Calculations on BaSO<sub>4</sub> (barium sulfate) (I4<sub>1</sub>/amd, No. 141) with r²SCAN yield a ρ<sub>calc</sub> of 4.48 g/cm³, a decomposition energy ΔE<sub>d</sub> (compound minus competing phases) of 38 meV per atom and a crystal binding energy relative to isolated atoms of 5.14 eV per atom. Experimentally, BaSO4 (Pnma) has a density of 4.48 g/cm³ (298 K) and a cohesive energy of 2929 kJ/mol (298 K, standard enthalpy of atomisation).
Calculations on DyRu2B2 (Fddd) with PBE (remark: 4f moments left out) yield a magnetic moment per atom of 0.00 Bohr magnetons per atom.
Calculations on K<sub>3</sub>P<sub>7</sub>S<sub>19</sub> (P1, No. 1) with r²SCAN yield a high-frequency dielectric constant ε<sub>∞</sub> (r2SCAN) of 4.80.
Calculations on KCuH<sub>2</sub> (I4/mcm, No. 140) with r2SCAN+rVV10 yield a volume per atom of 15.1 Å3/atom.